First-principles data

formula	case	theory	average P–O bond length over 4 bonds to the defect P [angstrom]
zircon (ZrSiO₄)	P atom occupying a Si lattice site (P_Si), charge +1, D2d symmetry	PBEsol at r2SCAN's lattice	1.550